Rh3Cu3S8 (R-3m, #166), neutral rhodium-on-copper antisite defect (Rh_Cu) (4-fold site), calculated in a cell of 28 atoms / r2SCAN meta-GGA / mean radial shift ⟨Δr⟩ of the defect's first neighbours (negative if inward): -0.011 Å / largest displacement magnitude among host-lattice atoms: 0.022 Å
Zr2SnSiTe2 (P-4m2, #115), neutral zirconium monovacancy (V_Zr), calculated in a cell of 24 atoms / r2SCAN meta-GGA / mean radial shift ⟨Δr⟩ of the defect's first neighbours (negative if inward): -0.013 Å / largest displacement magnitude among host-lattice atoms: 0.155 Å
In5GaAl2As8 (Pm, #6), neutral indium monovacancy (V_In) (site 1 of 5), calculated in a cell of 32 atoms / r2SCAN meta-GGA / mean radial shift ⟨Δr⟩ of the defect's first neighbours (negative if inward): -0.231 Å / largest displacement magnitude among host-lattice atoms: 0.329 Å
HfSeH2 (R3m), neutral H vacancy (site 1 of 2), 32-atom cell / r2SCAN meta-GGA / mean radial shift ⟨Δr⟩ of the defect's first neighbours (negative if inward): -0.138 Å / largest displacement magnitude among host-lattice atoms: 0.295 Å
HfVAl2 (P4/mmm, #123), neutral vanadium monovacancy (v_V), calculated in a cell of 32 atoms / r2SCAN meta-GGA / mean radial shift ⟨Δr⟩ of the defect's first neighbours (negative if inward): 0.019 Å / largest displacement magnitude among host-lattice atoms: 0.044 Å
VSnS4 (P21/c), neutral S vacancy (next to 1 S and 1 V), 24-atom cell / DFT (PBEsol) / mean radial shift ⟨Δr⟩ of the defect's first neighbours (negative if inward): -0.120 Å / largest displacement magnitude among host-lattice atoms: 1.013 Å
Ra2FeTaO6 (Fm-3m, #225), neutral radium monovacancy (V_Ra), calculated in a cell of 40 atoms / r2SCAN meta-GGA (remark: not the ground state) / mean radial shift ⟨Δr⟩ of the defect's first neighbours (negative if inward): 0.009 Å / largest displacement magnitude among host-lattice atoms: 0.297 Å
GaAl3PAs3 (Pmm2, #25), neutral phosphorus-on-gallium antisite defect (P_Ga), calculated in a cell of 32 atoms / r2SCAN meta-GGA / mean radial shift ⟨Δr⟩ of the defect's first neighbours (negative if inward): 0.059 Å / largest displacement magnitude among host-lattice atoms: 0.133 Å
In2Ga2Al3N7 (R3m, #160), neutral aluminum monovacancy (V_Al) (site 1 of 3), calculated in a cell of 42 atoms / r2SCAN meta-GGA / mean radial shift ⟨Δr⟩ of the defect's first neighbours (negative if inward): 0.323 Å / largest displacement magnitude among host-lattice atoms: 0.350 Å
BaMg8Al4 (I4/mmm, #139), neutral aluminum-on-magnesium antisite defect (Al_Mg) (10-fold site), calculated in a cell of 52 atoms / r2SCAN meta-GGA / mean radial shift ⟨Δr⟩ of the defect's first neighbours (negative if inward): -0.045 Å / largest displacement magnitude among host-lattice atoms: 0.061 Å
Cd5ZnS3Se3 (R3, #146), neutral selenium monovacancy (V_Se) (site 1 of 3), calculated in a cell of 24 atoms / r2SCAN meta-GGA / mean radial shift ⟨Δr⟩ of the defect's first neighbours (negative if inward): -0.479 Å / largest displacement magnitude among host-lattice atoms: 0.549 Å
Pb7S4Se3 (Cm, #8), neutral lead monovacancy (V_Pb) (site 6 of 7), calculated in a cell of 42 atoms / r2SCAN meta-GGA / mean radial shift ⟨Δr⟩ of the defect's first neighbours (negative if inward): 0.105 Å / largest displacement magnitude among host-lattice atoms: 0.162 Å
Pb3Mn3P2TeO14 (P321), neutral O vacancy (site 1 of 3), 46-atom cell / HSE06 hybrid DFT (remark: not the ground state) / mean radial shift ⟨Δr⟩ of the defect's first neighbours (negative if inward): -0.131 Å / largest displacement magnitude among host-lattice atoms: 0.757 Å
AgCu4Sn (F-43m, #216), neutral silver monovacancy (V_Ag), calculated in a cell of 24 atoms / r2SCAN meta-GGA / mean radial shift ⟨Δr⟩ of the defect's first neighbours (negative if inward): -0.025 Å / largest displacement magnitude among host-lattice atoms: 0.119 Å
CaPd6Cu6 (C2/m, #12), neutral palladium monovacancy (V_Pd) (site 2 of 3), calculated in a cell of 26 atoms / r2SCAN meta-GGA / mean radial shift ⟨Δr⟩ of the defect's first neighbours (negative if inward): -0.033 Å / largest displacement magnitude among host-lattice atoms: 0.092 Å
Mg3RhZn8 (Cm, #8), neutral zinc monovacancy (V_Zn) (site 1 of 4), calculated in a cell of 36 atoms / r2SCAN meta-GGA / mean radial shift ⟨Δr⟩ of the defect's first neighbours (negative if inward): -0.300 Å / largest displacement magnitude among host-lattice atoms: 0.434 Å
PdAg3 (Pmmn, #59), neutral palladium-on-silver antisite defect (Pd_Ag) (site 2 of 2), calculated in a cell of 32 atoms / r2SCAN meta-GGA / mean radial shift ⟨Δr⟩ of the defect's first neighbours (negative if inward): -0.016 Å / largest displacement magnitude among host-lattice atoms: 0.022 Å
Ca3Cu2Mn2As4 (P-3m1, #164), neutral calcium monovacancy (V_Ca) (12-fold site), calculated in a cell of 33 atoms / r2SCAN meta-GGA / mean radial shift ⟨Δr⟩ of the defect's first neighbours (negative if inward): -0.014 Å / largest displacement magnitude among host-lattice atoms: 0.067 Å
BaPtIn5 (P4/mmm, #123), neutral indium monovacancy (V_In) (3-fold site), calculated in a cell of 28 atoms / r2SCAN meta-GGA / mean radial shift ⟨Δr⟩ of the defect's first neighbours (negative if inward): -0.375 Å / largest displacement magnitude among host-lattice atoms: 1.437 Å
ScCuIn (P31m, #157), neutral copper monovacancy (V_Cu) (next to 6 In and 3 Sc), calculated in a cell of 27 atoms / r2SCAN meta-GGA / mean radial shift ⟨Δr⟩ of the defect's first neighbours (negative if inward): -0.056 Å / largest displacement magnitude among host-lattice atoms: 0.232 Å
InGa3PAs3 (Pmm2), neutral P vacancy, 32-atom cell / r2SCAN meta-GGA / mean radial shift ⟨Δr⟩ of the defect's first neighbours (negative if inward): -0.235 Å / largest displacement magnitude among host-lattice atoms: 0.495 Å
Pb4S2SeTe (P-1, #2), neutral lead monovacancy (V_Pb) (next to 3 S and 3 Se), calculated in a cell of 32 atoms / r2SCAN meta-GGA / mean radial shift ⟨Δr⟩ of the defect's first neighbours (negative if inward): 0.132 Å / largest displacement magnitude among host-lattice atoms: 0.228 Å
Sn7Ge3Si4 (P1, #1), neutral silicon monovacancy (V_Si) (site 1 of 4), calculated in a cell of 42 atoms / DFT (PBEsol) (remark: doubtful: a label or description may not fit the structure that was computed) / mean radial shift ⟨Δr⟩ of the defect's first neighbours (negative if inward): -0.456 Å
Pd6InSb (P4/mmm, #123), neutral palladium monovacancy (V_Pd) (site 2 of 2), calculated in a cell of 32 atoms / r2SCAN meta-GGA / mean radial shift ⟨Δr⟩ of the defect's first neighbours (negative if inward): -0.035 Å / largest displacement magnitude among host-lattice atoms: 0.123 Å